Calculated properties

According to r2SCAN meta-GGA, Ga3Ge2 in No. 15 has a mass per unit volume of 5.55 g cm⁻³, a signed distance to the hull of all other phases (positive above) of 43 meV/atom, a cohesive energy per atom of 3.21 eV per atom and a density of states at the Fermi level of 0.14 per eV per atom.

According to r2SCAN meta-GGA, Fe5AlH4 in No. 164 has a mass per unit volume of 6.43 g cm⁻³, a signed distance to the hull of all other phases (positive above) of 106 meV/atom, a cohesive energy per atom of 3.60 eV per atom and a density of states at the Fermi level of 0.40 per eV per atom.

At the r2SCAN+rVV10 level, Ag2TaSbO6 in No. 146 shows a mass per unit volume of 7.55 g cm⁻³, a signed distance to the hull of all other phases (positive above) of 65 meV/atom and a cohesive energy per atom of 5.13 eV per atom.

At the r2SCAN+rVV10 level, AgHg2InTe4 in No. 82 shows a mass per unit volume of 6.91 g cm⁻³, a signed distance to the hull of all other phases (positive above) of 3 meV/atom, a cohesive energy per atom of 2.41 eV per atom and a density of states at the Fermi level of 0.00 per eV per atom.

According to r2SCAN meta-GGA, HfSnF6 in No. 148 has a mass per unit volume of 4.18 g cm⁻³, a signed distance to the hull of all other phases (positive above) of 74 meV/atom and a cohesive energy per atom of 5.24 eV per atom.

According to r2SCAN+rVV10, MnGeS3 in C2/c has a mass per unit volume of 3.66 g cm⁻³, a signed distance to the hull of all other phases (positive above) of 58 meV/atom and a cohesive energy per atom of 3.99 eV per atom.

According to r2SCAN+rVV10, Y2ZnSe4 in No. 62 has a mass per unit volume of 4.92 g cm⁻³ and a cohesive energy per atom of 4.80 eV per atom.

According to r2SCAN meta-GGA, Eu3Dy2Si3 in No. 127 has a mass per unit volume of 6.65 g cm⁻³, a signed distance to the hull of all other phases (positive above) of 33 meV/atom and a density of states at the Fermi level of 0.54 per eV per atom.

According to r2SCAN meta-GGA, Ga2O3 in No. 87 has a mass per unit volume of 4.47 g cm⁻³, a signed distance to the hull of all other phases (positive above) of 172 meV/atom and a cohesive energy per atom of 4.75 eV per atom. When Ga2O3 (C2/m) is measured, the cohesive energy is 4.94 eV per atom (heats of formation). When Ga2O3 (corundum, R-3c) is measured, the density is 6.44 g/cm³ (calculated from unit cell).

According to r2SCAN meta-GGA, Ca2Pd2O5 in No. 55 has a mass per unit volume of 5.48 g cm⁻³, a signed distance to the hull of all other phases (positive above) of 55 meV/atom and a cohesive energy per atom of 4.72 eV per atom.

At the r2SCAN meta-GGA level, Ta3Ru5 in No. 55 shows a mass per unit volume of 14.29 g cm⁻³, a signed distance to the hull of all other phases (positive above) of -47 meV/atom, a cohesive energy per atom of 7.32 eV per atom and a density of states at the Fermi level of 0.34 per eV per atom.

According to r2SCAN+rVV10, CoS2 in No. 58 has a mass per unit volume of 4.79 g cm⁻³, a signed distance to the hull of all other phases (positive above) of 7 meV/atom, a cohesive energy per atom of 4.21 eV per atom and a density of states at the Fermi level of 0.33 per eV per atom. Measurements on CoS2 (cattierite, Pa-3) find a density of 4.8213 g/cm³ (X-ray density).

At the r2SCAN meta-GGA level, W2MnB4 in No. 71 shows a mass per unit volume of 11.65 g cm⁻³, a signed distance to the hull of all other phases (positive above) of 106 meV/atom, a cohesive energy per atom of 6.58 eV per atom and a density of states at the Fermi level of 0.32 per eV per atom.

According to r2SCAN meta-GGA, CuMoN2 in P63/mmc has a mass per unit volume of 8.03 g cm⁻³, a signed distance to the hull of all other phases (positive above) of 205 meV/atom, a cohesive energy per atom of 4.90 eV per atom and a density of states at the Fermi level of 0.35 per eV per atom.

At the r2SCAN meta-GGA level, Ba5Fe8Ru2As10 in No. 87 (no spin) shows a mass per unit volume of 6.95 g cm⁻³, a cohesive energy per atom of 4.05 eV per atom and a density of states at the Fermi level of 0.546 per eV per atom.

According to r2SCAN meta-GGA, BaB6O in No. 123 has a mass per unit volume of 3.95 g cm⁻³, a signed distance to the hull of all other phases (positive above) of 148 meV/atom, a cohesive energy per atom of 6.09 eV per atom and a density of states at the Fermi level of 0.04 per eV per atom.

At the r2SCAN+U level, CrTcOF5 in No. 13 shows a mass per unit volume of 4.36 g cm⁻³ and a signed distance to the hull of all other phases (positive above) of 54 meV/atom.

According to r2SCAN meta-GGA, GdInO2 in No. 12 has a mass per unit volume of 7.63 g cm⁻³, a signed distance to the hull of all other phases (positive above) of 69 meV/atom, a cohesive energy per atom of 5.67 eV per atom and a density of states at the Fermi level of 0.09 per eV per atom.

At the r2SCAN+rVV10 level, NiBSb2 in P-1 shows a mass per unit volume of 7.00 g cm⁻³, a signed distance to the hull of all other phases (positive above) of 87 meV/atom, a cohesive energy per atom of 4.27 eV per atom and a density of states at the Fermi level of 0.23 per eV per atom.

At the r2SCAN+rVV10 level, CuGa2RhS5 in No. 1 shows a mass per unit volume of 4.54 g cm⁻³, a signed distance to the hull of all other phases (positive above) of -3 meV/atom and a cohesive energy per atom of 4.22 eV per atom.

At the r2SCAN+U level, Gd2Ni2O5 in No. 33 shows a mass per unit volume of 7.11 g cm⁻³.

According to r2SCAN+rVV10, Mn2As2Se5 in No. 2 has a mass per unit volume of 5.39 g cm⁻³ and a cohesive energy per atom of 3.40 eV per atom.

At the r2SCAN meta-GGA level, AgGaSiO5 in P1 shows a mass per unit volume of 4.51 g cm⁻³, a signed distance to the hull of all other phases (positive above) of 69 meV/atom, a cohesive energy per atom of 4.85 eV per atom and a density of states at the Fermi level of 0.11 per eV per atom.

According to r2SCAN+rVV10, ScBi in No. 194 has a mass per unit volume of 7.73 g cm⁻³, a cohesive energy per atom of 4.24 eV per atom and a density of states at the Fermi level of 0.20 per eV per atom.